Computed values

Within PBEsol ΔSCF on r2SCAN geometries, a Hf atom (bonded to 6 O at 2.01 to 2.74 Å and 1 W at 3.22 Å; 2.0 Å from the defect's centre; 2.6 Å into the monoclinic HfO2(010) from the electrode's outer plane) at an O vacancy (1.9 Å into the monoclinic HfO2(010) from the electrode's outer plane) in a stack of W(110)/m-HfO2(010)/W(110) stack with 5.6 extra O atoms per nm² (remark: atoms' shifts narrowly missed their lab check; one small model of the interface; a final state screened by an electron from the metal, up to 1 eV under the poorly screened one; the oxide's binding energies are probably too high) is found to have a Hf 4f binding energy relative to gas-phase HfF4 (solid referenced to the Fermi level, gas to the vacuum level) of -9.14 eV.
A Hf atom (bonded to 6 O at 2.04 to 2.23 Å; 2.1 Å from the defect's centre; 3.2 Å into the monoclinic HfO2(010) from the electrode's outer plane) at an O vacancy (4.4 Å into the monoclinic HfO2(010) from the electrode's outer plane) in a stack of Mo(110)/m-HfO2(010)/Mo(110) stack with 5.6 extra O atoms per nm² was studied in r2SCAN ΔSCF (remark: atoms' shifts narrowly missed their lab check; one small model of the interface; the oxide's binding energies are probably too high), where its Hf 4f binding energy relative to gas-phase HfF4 (solid referenced to the Fermi level, gas to the vacuum level) equals -9.36 eV.